First-principles data

crystal & symmetry & method & remark & bulk modulus [GPa] \\
\hline
As5B4Ga & Imm2, orthorhombic & GGA-PBEsol & - & 121 \\
CuFePt & Imm2, orthorhombic & MACE-MPA-0 (machine-learned potential) & - & 183 \\
ordered Sr0.5Ca1.5RhAgN & Fmmm, orthorhombic & GGA-PBEsol & - & 79 \\
Al2GaIn2Pt & P-4m2, tetragonal & HSE & - & 80 \\
Ni8P & I4/mmm, tetragonal & r²SCAN & doubtful & 219 \\
Ga2MgSe2Te2 & C2, monoclinic & r²SCAN & - & 34 \\
ordered Ba0.5Sr0.5PtPb3 & Amm2, orthorhombic & r²SCAN & - & 56 \\
ordered Ta1.5Nb1.5Mo & R-3m, rhombohedral & HSE & - & 212 \\